Relaxed structures from a DFT study of Ir(EtCp)(chd) adsorbed on Ir(211) precovered with 7.7 O per nm²

They can include metastable forms and reference structures, such as a clean host or a free molecule. Learned potentials proposed many of the starting structures, and made any amorphous part.

A slab (C13H17Ir121O14), relaxed in rev-vdW-DF2 with the first 60 atoms held:
165
Lattice="13.643 0 0 -2.7286 13.3674 0 0 0 30" pbc="T T F"
Ir 6.822 0 6
Ir -0.273 1.337 6
Ir 6.276 2.674 6
Ir -0.819 4.01 6
Ir 5.73 5.347 6
Ir -1.364 6.684 6
Ir 5.184 8.02 6
Ir -1.91 9.357 6
Ir 4.639 10.694 6
Ir -2.456 12.031 6
Ir 2.183 0.446 6.788
Ir 8.732 1.782 6.788
Ir 1.637 3.119 6.788
Ir 8.186 4.456 6.788
Ir 1.091 5.792 6.788
Ir 7.64 7.129 6.788
Ir 0.546 8.466 6.788
Ir 7.094 9.803 6.788
Ir 0 11.139 6.788
Ir 6.549 12.476 6.788
Ir 11.187 0.891 7.575
Ir 4.093 2.228 7.575
Ir 10.642 3.565 7.575
Ir 3.547 4.901 7.575
Ir 10.096 6.238 7.575
Ir 3.002 7.575 7.575
Ir 9.55 8.912 7.575
Ir 2.456 10.248 7.575
Ir 9.004 11.585 7.575
Ir 1.91 12.922 7.575
Ir 0 0 8.363
Ir 6.549 1.337 8.363
Ir -0.546 2.674 8.363
Ir 6.003 4.01 8.363
Ir -1.091 5.347 8.363
Ir 5.457 6.684 8.363
Ir -1.637 8.02 8.363
Ir 4.912 9.357 8.363
Ir -2.183 10.694 8.363
Ir 4.366 12.031 8.363
Ir 9.004 0.446 9.151
Ir 1.91 1.782 9.151
Ir 8.459 3.119 9.151
Ir 1.364 4.456 9.151
Ir 7.913 5.792 9.151
Ir 0.819 7.129 9.151
Ir 7.367 8.466 9.151
Ir 0.273 9.803 9.151
Ir 6.822 11.139 9.151
Ir -0.273 12.476 9.151
Ir 4.366 0.891 9.938
Ir 10.914 2.228 9.938
Ir 3.82 3.565 9.938
Ir 10.369 4.901 9.938
Ir 3.274 6.238 9.938
Ir 9.823 7.575 9.938
Ir 2.729 8.912 9.938
Ir 9.277 10.248 9.938
Ir 2.183 11.585 9.938
Ir 8.732 12.922 9.938
Ir 6.25 2.668 10.696
Ir 12.803 4.02 10.747
Ir 5.728 5.343 10.681
Ir 12.261 6.676 10.744
Ir 5.189 8.02 10.685
Ir 11.712 9.352 10.745
Ir 4.619 10.686 10.72
Ir 11.172 12.019 10.697
Ir 4.079 13.364 10.693
Ir 13.351 1.336 10.761
Ir 2.149 0.445 11.467
Ir 8.713 1.792 11.465
Ir 1.616 3.116 11.496
Ir 8.162 4.434 11.477
Ir 1.095 5.807 11.487
Ir 7.614 7.104 11.481
Ir 0.532 8.471 11.461
Ir 7.083 9.792 11.471
Ir -0.013 11.141 11.516
Ir 6.519 12.478 11.484
Ir 11.191 0.895 12.27
Ir 4.066 2.235 12.253
Ir 10.615 3.562 12.269
Ir 3.531 4.897 12.293
Ir 10.087 6.225 12.294
Ir 3.017 7.578 12.273
Ir 9.563 8.904 12.33
Ir 2.466 10.259 12.271
Ir 9.003 11.565 12.286
Ir 1.914 12.907 12.29
Ir 6.506 1.306 13.041
Ir 5.984 4.012 13.042
Ir 5.442 6.695 13.032
Ir 4.899 9.361 13.126
Ir 4.37 12.035 13.137
Ir 10.851 13.358 13.149
Ir 13.053 2.575 13.224
Ir 12.453 5.28 13.204
Ir 11.964 8.074 13.154
Ir 11.456 10.607 13.156
Ir 8.911 0.467 13.784
Ir 7.833 5.771 13.793
Ir 7.324 8.405 13.789
Ir 0.324 9.83 13.847
Ir 6.779 11.221 13.777
Ir 1.864 1.709 13.88
Ir 8.285 3.079 13.9
Ir 1.411 4.584 13.855
Ir 0.95 7.179 13.917
Ir -0.185 12.485 13.886
Ir 4.384 0.922 14.522
O -0.928 6.805 14.542
O -0.374 4.052 14.619
Ir 2.826 8.985 14.625
Ir 9.063 10.256 14.607
O -2.075 12.048 14.573
Ir 8.622 12.869 14.578
Ir 10.851 2.158 14.676
Ir 10.246 4.841 14.669
Ir 3.384 6.197 14.659
Ir 9.644 7.631 14.674
Ir 2.25 11.616 14.684
Ir 4.263 3.648 14.764
O 2.191 3.257 15.127
O 2.49 0.473 15.412
O 8.825 1.727 15.355
O 8.262 4.549 15.352
O 0.861 8.628 15.391
Ir 4.791 10.632 15.496
O 4.875 2.208 15.888
O 11.069 3.616 15.927
O 10.478 6.379 15.862
O 3.493 7.664 15.91
C 7.012 8.272 15.888
O 11.509 0.723 15.969
O 4.217 5.106 16.016
H 6.323 7.448 16.11
H 1.263 11.052 16.162
H -1.821 9.502 16.3
C 8.438 8.094 16.394
C 6.567 9.638 16.378
C 7.886 10.386 16.473
C 2.828 12.596 16.536
H 4.879 13.352 16.494
H 5.22 0.251 16.727
C 8.953 9.454 16.712
C 4.282 12.457 16.694
H 7.924 11.382 16.923
H 8.644 7.276 17.098
C 1.902 11.537 17.052
H 11.435 8.052 17.253
C 11.468 9.15 17.282
H 6.244 9.48 17.425
H 2.022 9.414 17.519
C 4.019 10.228 17.534
C 4.829 11.413 17.487
C 10.112 9.766 17.624
H 1.044 11.992 17.574
H 10.206 10.864 17.68
C 2.535 10.352 17.776
H 5.817 11.508 17.936
H 4.449 9.323 17.969
H -1.43 9.446 18.036
H 9.804 9.43 18.634
H 2.393 10.5 18.864
